1. Ti2AlN in P63/mmc, F migration by the interstitial mechanism: PBEsol on rescaled r2SCAN geometries (remark: not checked against measurements) activation energy for migration in the (001) plane neglecting zero-point energy 1.12 eV, migration energy E<sub>m</sub> within the (001) plane including r2SCAN ZPE 1.11 eV
2. IrSi in Pnma, bromine diffusing interstitially, host Si pushed off its site and replaced by Br in the relaxed initial state: PBEsol on rescaled r2SCAN geometries (remark: not checked against measurements; the lowest interstitial has a host atom off its site, which may take a high barrier to reach; the small cell strains the interstitial, raising its energy; the small cell strains the saddle, raising its energy) activation energy for migration in the (001) plane neglecting zero-point energy 1.69 eV, migration energy E<sub>m</sub> within the (001) plane including r2SCAN ZPE 1.69 eV
3. WC in P-6m2, boron diffusing interstitially, via a kick-out step in which B replaces a lattice C atom: RPBE on rescaled r2SCAN geometries (remark: not checked against measurements; a lower path may have been missed) activation energy for migration in the (001) plane neglecting zero-point energy 4.16 eV, migration energy E<sub>m</sub> within the (001) plane including r2SCAN ZPE 4.12 eV